First-principles data

- tetragonal Sr2Pd4Zn3Al (space group P-4m2), neutral Zn monovacancy (4-fold site), relative to the pure elements, supercell of 30 atoms: DFT-PBEsol defect formation energy 1.28 eV
- Au7AgIn6Sn2 (space group Pmm2), neutral In interstitial, 32-atom cell, from the pure elements: optB88-vdW (remark: doubtful: it includes the strain energy of another functional's geometry) defect formation energy 2.22 eV
- Cu6SnO8 (space group Fm-3m), neutral O vacancy, 30-atom cell, from the pure elements: PBEsol+D3(BJ) (remark: doubtful: it includes the strain energy of another functional's geometry) defect formation energy 2.45 eV
- rhombohedral Hf4Zr3C7 (space group R-3m), neutral Zr monovacancy (site 2 of 2), relative to the pure elements, supercell of 42 atoms: DFT (r2SCAN) defect formation energy 9.79 eV
- ScHfIrPd (space group F-43m), neutral Hf-on-Ir antisite, 32-atom cell, from the pure elements: MS1 (remark: doubtful: it includes the strain energy of another functional's geometry) defect formation energy 3.36 eV
- tetragonal Ca2Cu4PtGe3 (space group P-4m2), neutral Pt antisite on the Ge site (4-fold site), relative to the pure elements, supercell of 30 atoms: hybrid DFT (HSE06) (remark: doubtful: it includes the strain energy of another functional's geometry) defect formation energy -0.42 eV
- cubic NaCaIrH6 (space group F-43m), neutral Ir antisite on the Na site, relative to the pure elements, supercell of 72 atoms: SevenNet-l3i5+D3(BJ) (machine-learned potential) defect formation energy 3.74 eV
- Ti2Ir3Pt3 (space group Pmmm), neutral Ir-on-Pt antisite (next to 6 Ir, 2 Pt and 4 Ti), 32-atom cell, from the pure elements: hybrid DFT (HSE06) (remark: doubtful: it includes the strain energy of another functional's geometry) defect formation energy -0.04 eV